First-principles data

| compound | symmetry | system | functional | remark | result |
|---|---|---|---|---|---|
| pristine β-Si3N4(0001) | - | band of the C-C stretch of CH3 bonded to C (mixed with the N-C stretch of CH3 bonded to N; the 2nd highest in wavenumber of 3 such; 2 modes per cell) at the reacting site after the step Hf(NEtMe)4 → Hf(NEtMe)3* + NEtMe*, 1.5 nm² per periodic cell | r2SCAN+rVV10 | such values missed their lab check in r2SCAN+rVV10; the product may have lower forms | harmonic wavenumber of the band's lowest mode 998 cm-1; harmonic wavenumber of the band's highest mode 1005 cm-1; harmonic wavenumber (as seen by a field normal to the surface) 1005 cm-1; harmonic wavenumber (as seen by a field parallel to the surface) 999 cm-1 |
| isolated Mn adatom at the B-type step (triangular microfacet) on Pt(111) | - | - | transition-state theory on r2SCAN+rVV10 with PBEsol's prefactor | this method missed its lab check on barriers; the slab's magnetism may be an artefact | rate per path of descending the step by a hop (25 °C) 16000 s⁻¹; rate per path of descending the step by a hop (100 °C) 720000 s⁻¹; rate per path of descending the step by a hop (250 °C) 5.4e+07 s⁻¹; rate per path of descending the step by a hop (400 °C) 6e+08 s⁻¹ |
| antipolar o-Hf0.5Zr0.5O2 (Pbca) with 12.5% of cation sites occupied by Sc and 6.25% by Mo | - | 0 GPa, Hf13Zr13Sc4Mo2O64 quasirandom supercell, single configuration | r2SCAN+rVV10 | not checked against measurements | energy relative to the polar Pca21 phase -5.4 meV per formula unit |
| reduced-density amorphous InGaZnO4 (ρ = 5.24 g cm⁻³) | - | O atom (neighbours Ga at 1.88 Å (which has 4 O), Ga at 1.96 Å (3 O), Zn at 2.02 Å (4 O), Zn at 2.20 Å (4 O); 3.05 Å from the defect) at an O vacancy holding one H (charge 0; as H on metal; the missing O was bonded to 2 Ga and 1 Zn; nearest metals Zn at 1.6 Å, Ga at 1.9 Å, Ga at 2.7 Å, Zn at 2.8 Å and Zn at 3.6 Å) | LAK on r2SCAN geometries | a learned potential made the glass; this form is never the stable one in HSE06 | net s spin on the atom (in its PAW sphere) 0.007 electrons; net p spin on the atom (in its PAW sphere) 0.051 electrons |
| amorphous In-Ga oxide (In:Ga = 1:2) | - | O atom (bonded to 2 In and 1 Ga; 3.01 Å from the defect) at an O vacancy (charge +2; the missing O was bonded to 3 Ga; nearest metals Ga at 1.9 Å, Ga at 2.1 Å, Ga at 2.4 Å, Ga at 3.1 Å and In at 3.3 Å) | HSE06 on r2SCAN geometries | such values missed their lab check; a learned potential made the glass | quadrupole coupling C_Q of ¹⁷O 6.11 MHz |
| O2 adsorbed on H-terminated Ge(110), with one H on each top Ge atom | - | adsorbed without dissociation, 0.74/nm² | r2SCAN+rVV10 | not checked against measurements; at best metastable, as a reacted form is lower in r2SCAN+rVV10 | adsorption energy (negative if bound) -0.10 eV |
| Nb at the Σ3 (110) twist grain boundary in bcc Mo | - | substituting on the most compressed Mo site, one solute atom per 0.84 nm² | r²SCAN | this method missed its lab check | segregation energy from a substitutional site in bulk Mo (negative if bound) 0.05 eV |
| 4H-SiC(000-1) with an adlayer of H | - | reaction NH2(g) + H* → NH3(g) (abstraction by a radical) at a surface C atom, A_cell = 0.98 nm² | HSE06-D3(BJ)//r2SCAN+rVV10 with a ωB97M-V cluster correction | not checked against measurements | adsorption energy before reaction (negative if bound) -0.14 eV; reaction energy (from the separated reactants to the separated products) -0.36 eV; reaction energy (from the separated reactants to the adsorbed products, before desorption) -0.57 eV; desorption energy of the gaseous product 0.21 eV |
| zinc-blende AlP | F-43m, #216 | B incorporated on the P sublattice, neutral defect with 2 unpaired electrons, concentration 1 × 10²⁰ cm⁻³ | PBEsol (partly with r2SCAN force constants) + T-matrix and Boltzmann transport | the same calculation in r2SCAN missed its lab check; leaves out scattering by the defect's spin or reorientation; rough, as its electronic state depends on the k-points | mean phonon-defect scattering rate (1 THz) 1.3 ns⁻¹; mean phonon-defect scattering rate (1.5 THz) 12 ns⁻¹; mean phonon-defect scattering rate (2 THz) 94 ns⁻¹; mean phonon-defect scattering rate (3 THz) 100 ns⁻¹; mean phonon-defect scattering rate (4 THz) 87 ns⁻¹; mean phonon-defect scattering rate (6 THz) 79 ns⁻¹ |
| Ru(dmpd)2* → Ru(CH3C(CH2)CHC(CH2)CH2)(dmpd)* + H* on Ru(10-15) at 5.9 NH per nm² precoverage | - | 1.69 nm² cell, dmpd: 2,4-dimethylpentadienyl | harmonic transition-state theory on r2SCAN+rVV10//rev-vdW-DF2 | the same calculation in rev-vdW-DF2 missed its lab check on clean surfaces' barriers; the layer rearranges into a higher form than its reference, and a lower one may exist; the search may have missed a lower arrangement of the layer; may be too fast, as any rise to the separated fragments isn't counted | log10 of the forward rate constant in s⁻¹ (200 °C) 8.9; log10 of the forward rate constant in s⁻¹ (300 °C) 9.6; log10 of the forward rate constant in s⁻¹ (400 °C) 10.1; log10 of the reaction probability per collision from the gas (300 °C, if the layer doesn't block it) 0.0 |
| monoclinic HfO2(-111) hydroxylated to 2.3 bridged and 2.3 terminal OH groups/nm² | - | Cl atom (bonded to Nb; Cl-Nb 2.33 Å) of intact adsorbed NbCl5, coverage = 0.76/nm2 | HSE06 ΔSCF on r2SCAN+rVV10 geometries | not checked against measurements; a bond of the surface opens | core-level Cl 2p3/2 binding-energy shift (relative to Cl bonded to Nb in gaseous NbCl5, a mean over 5 such atoms) -2.23 eV |
| AlN | - | Na incorporated on the Al sublattice, spin magnetic moments of 2 and 1 μB in charge states 0 and -1, respectively, metastable in charge state -1 | r2SCAN + one-dimensional multiphonon theory with HSE06 coupling | from an extrapolated curve; other routes probably dominate; such values missed their lab check badly, and real capture can be far faster | direct multiphonon capture cross-section at 300 K (hole capture at charge -1) 4.1e-17 cm² |
| Ta–O bond cleavage in TaO(OH)2-OTaO(OH)2 (a cluster model of Ta2O5) by HF in aqueous solution | - | microsolvated with 1 extra explicit H₂O, c(etchant) = 1 mol L⁻¹, new group adds to the metal first | ωB97M-V/C-PCM//B3LYP-D4 | this method missed its lab check; includes the metal's uptake of water; the metal may hold too few waters; forms with a further bridge, which can be much lower, were left out | Gibbs energy of the reactant complex relative to the separated reactants (25 °C) -32.4 kJ/mol; Gibbs energy of the first transition state relative to the separated reactants (Ta-F forms and H transfer, 25 °C) -19.7 kJ/mol; Gibbs energy of the intermediate relative to the separated reactants (with the bond whole and a new group other than water on the metal, 25 °C) -97.1 kJ/mol; Gibbs energy of the second transition state relative to the separated reactants (Ta-O breaks, 25 °C) -31.5 kJ/mol; Gibbs energy of the product complex relative to the separated reactants (25 °C) -18.4 kJ/mol |
| NbAs | I41md, #109 | free-standing (100) slab, 1.73 nm thick,, 10-layer slab at 300 K, current in the [001] direction | r²SCAN | not checked against measurements; magnetic here, unlike the bulk, perhaps spuriously; functionals differ widely on its moments | ballistic conductance per width (Fermi level shifted by -0.2 eV) 2.86 G₀/nm; ballistic conductance per width (Fermi level shifted by -0.1 eV) 2.22 G₀/nm; ballistic conductance per width (Fermi level shifted by +0.1 eV) 2.31 G₀/nm; ballistic conductance per width (Fermi level shifted by +0.2 eV) 2.62 G₀/nm |
| the gas-phase ligand exchange IrHF5 + BH3 → IrH2F4 + BH2F | - | - | ωB97M-V//ωB97X-D3(BJ) | not checked against measurements; a species has a lower, rearranged form; strong spin-orbit coupling is left out | reaction enthalpy at 298 K -307.6 kJ/mol; Gibbs energy of reaction at 100 °C and 1 bar -314.1 kJ/mol; Gibbs energy of reaction at 200 °C and 1 bar -316.0 kJ/mol; Gibbs energy of reaction at 300 °C and 1 bar -318.0 kJ/mol; Gibbs energy of reaction at 400 °C and 1 bar -319.9 kJ/mol |
| Na at the Σ3 (111)[1-10] symmetric tilt grain boundary in fcc Cu | - | one solute atom per 0.66 nm² | GGA-PBEsol | only its sign in r2SCAN was checked against measurements | Rice-Wang change in the work of separation per solute atom (negative if embrittling) (solute at its most stable site on either fracture surface) -2.69 eV |
| Zn diffusion along the Σ11 (113)[1-10] symmetric tilt grain boundary in fcc Rh | - | - | RPBE | the same calculation in r2SCAN missed its lab check | energy of the substitutional Zn above the most stable state of Zn there 0.00 eV; energy of the pair of substitutional Zn and a vacancy on Rh sites above the most stable state of Zn there 1.27 eV |
| substrate-free ZrO2 film 6 cation layers thick, cut parallel to the (-111) plane of the monoclinic P21/c crystal | - | no surface passivation, Ga incorporated on Zr sites of the second cation layer from the top, 2 per 44 Å² cell along with 1 oxygen vacancy | one-shot HSE06 on r2SCAN+rVV10 orbitals and geometries | not checked against measurements | solution energy (taking up β-Ga2O3 and giving off monoclinic ZrO2) 1.013 eV per Ga |
| magnesium-doped GaP (F-43m) with a dopant concentration of 3.9×10²⁰ atoms/cm³ (1.56% of the gallium replaced) | - | periodically doped with neutral impurities, r2SCAN cell parameters from before doping, excluding SOC | r²SCAN | the same calculation in HSE06 missed its lab check | optical effective mass of the holes 0.465 m_e; unscreened plasma energy 1.07 eV |
| α-cristobalite SiO2(101) with 4.9 single silanols per nm² | - | band of the Si-O stretch of O bonded to Hf and Si (mixed with the symmetric Hf-O stretch of O bonded to Hf and Si; the higher in wavenumber of 2 such; one mode per cell) at the reacting site after the step Hf-O-H* + SiH3(NiPr2) → Hf-O-SiH3* + HNiPr2 (earlier: HfCl4 binds at O-H and loses Cl as HCl, then H2O replaces the grafted group's Cl with OH, releasing HCl (three times)), 1.6 nm² cell | r2SCAN+rVV10 | not checked against measurements; the product may have lower forms | infrared intensity (per cell, field normal to the surface) 4.7 km/mol |
| fluorinated α-Al2O3(0001), with 5.1 terminal F and 5.1 bridging F per nm² | - | etch step *AlF + *O + HF(g) → *AlF-F + *O-H (HF splitting its H-F bond), at a site with one Al that starts bonded to O at 1.78, O at 1.80, O at 1.88, O at 1.92, O at 1.97 and F at 1.89 Å, 1.37 nm² cell | HSE06-D3(BJ)//r2SCAN+rVV10 | not checked against measurements; an adsorbed atom ends beneath the surface; other bonds change too | reaction energy (from the separated reactants to the product, at the best site found) 0.93 eV |
| a-InGaZnO (In:Ga:Zn = 2:2:1) with one O atom replaced by F | - | averaged across sites | HSE06 (relaxed in HSE06) + transition-state theory with r2SCAN prefactors | a learned potential made the glass; not checked against measurements; a lower hop is often missed; one hop doesn't show how mobile it is | log10 of the lowest-barrier hop's rate per second (charge +1, F moves to another place, at 100 °C) -9.2; log10 of the lowest-barrier hop's rate per second (charge +1, F moves to another place, at 250 °C) -2.8; log10 of the lowest-barrier hop's rate per second (charge +1, F moves to another place, at 400 °C) 0.8 |
| In_1 on clean GaN(10-10) | - | - | r2SCAN+rVV10 | this method missed its lab check on barriers; the search for paths was incomplete; a saddle lies slightly off the traced path; a lower route may have been missed | hopping diffusion barrier in the easiest direction 0.320 eV |
| amorphous indium zinc oxide with an atomic In:Zn ratio of 2:1 | - | O atom (neighbours In at 2.11 Å (which has 5 O), In at 2.15 Å (6 O), In at 2.26 Å (6 O); 2.81 Å from the defect) at an O vacancy with one H 2.5 Å away (charge -1; as H on metal; the missing O was bonded to 4 In; the metals nearest to the vacant site are In at 1.6 Å, In at 1.9 Å, In at 2.4 Å, In at 2.6 Å and Zn at 3.6 Å) | HSE06 on r2SCAN geometries | such values missed their lab check; a learned potential made the glass; it may ionize in a larger cell; metals trap two of the electrons, and in HSE06 such forms are almost never as stable as charge +1 | quadrupole coupling C_Q of ¹⁷O 3.28 MHz; field-gradient asymmetry η 0.25 |
| model 3 of an O vacancy near the interface of SiO2 on polar 4H-SiC faces | - | 0.6 Å into the amorphous SiO2 from interface 1, the Si face, (0001), of 4H-SiC against SiO2, total charge 0, reaction: Si-Si + H2 → Si-H + H-Si | r2SCAN + harmonic transition-state theory | one path at one site in one model; only H's modes are counted; no tunnelling; not checked against measurements | kinetic isotope effect on the forward rate, hydrogen over deuterium (at 125 °C) 1.9; kinetic isotope effect on the forward rate, hydrogen over deuterium (at 400 °C) 2.0; kinetic isotope effect on the reverse rate, hydrogen over deuterium (at 125 °C) 3.4; kinetic isotope effect on the reverse rate, hydrogen over deuterium (at 400 °C) 2.2 |
| gas-phase ion-pair formation e⁻ + PH2(hmds) → PH(hmds)⁺ + H⁻ + e⁻ | - | hmds: bis(trimethylsilyl)amido | B2GP-PLYP-D3(BJ)//ωB97X-D3(BJ) | not checked against measurements | thermochemical threshold energy at 0 K 8.96 eV |
| uncovered, distorted (100) face of TaN in its cubic phase | - | O atom (bonded to C, and to Ta of the surface) of intact adsorbed acetone, coverage = 0.65/nm2 | PBEsol ΔSCF on r2SCAN+rVV10 geometries | not checked against measurements; the thin slab distorts; the surface is metastable, as it has a lower form; the slab is probably too thin, so it may be 0.4 eV off | core-level O 1s binding-energy shift (relative to O bonded to C in gaseous acetone, after adding the adsorbate-free surface's work function) -3.63 eV |
| As dangling bond backed by two Ga and one As, near the Al₂O₃/As-terminated GaAs(001) interface | - | 1.6 Å into the GaAs from interface 2, the lower As-terminated (001) face of GaAs against Al2O3, total charge 0, reaction: among the atoms of As-H + HF, a step that breaks As-H, As-H, Ga-As and Al-F and forms As-As, As-H, Ga-H, Al-F, O-Al and Al-F | r²SCAN | one path at one site in one model; an end point may not be fully relaxed; the path dips below its start; not checked against measurements | energy of the initial state relative to the neutral passivated site alone and HF in the gas -1.80 eV |
| [Ru(C6H18N4)(H2O)2]³⁺ complex in water | - | octahedral, doublet, ligand bound by 4 amine N; ligand, in any protonation state: triethylenetetramine | ωB97M-V/SMD//B3LYP-D4 with no outer waters | - | intrinsic atomic orbital charge on Ru 1.23 e; intrinsic atomic orbital charge on the triethylenetetramine ligand 1.36 e; mean intrinsic atomic orbital charge per water ligand 0.21 e; intrinsic atomic orbital charge on the most positive H 0.450 e; spin population on Ru 1.00 |
| TaCl5 adsorbed on Si-terminated TaSi2(10-12) precovered with 17.7 Ta per nm² | - | 1.53 nm² cell | rev-vdW-DF2 | the surface itself rearranges; an adsorbed state may be short-lived; it may split as it lands; the layer has a lower arrangement that the search missed | shortest bond from adsorbate Ta to surface Ta 2.75 Å; shortest bond from adsorbate Cl to surface Ta 2.41 Å; longest Ta-Cl bond length within the adsorbate 2.62 Å |
| fluorine substituting for oxygen in amorphous indium zinc oxide with In:Zn = 1:5 | - | on a fourfold-coordinated O site with Zn neighbors at 1.94, 1.94, 2.03 and 2.14 Å in the defect-free host | HSE | a learned potential made the glass; not checked against measurements; one site in one model | Fermi level, counted upwards from the conduction band minimum, at which the ion takes two electrons and parts into a neutral O vacancy and a distant ion (charge +1) 0.76 eV |
| amorphous indium gallium zinc oxide with an atomic ratio of In:Ga:Zn = 2:1:2 | - | In atom (bonded to 5 O; 2.57 Å from the defect) at interstitial H (charge -1; as a hydroxyl; nearest metals In at 2.6 Å, Zn at 2.6 Å, Zn at 2.6 Å, In at 2.7 Å and In at 2.8 Å) | LAK on r2SCAN geometries | such values missed their lab check, which had only other elements; a learned potential made the glass; it may ionize in a larger cell; metals trap two of the electrons, and in HSE06 such forms are almost never as stable as charge +1 | quadrupole coupling C_Q of ¹¹⁵In 49 MHz |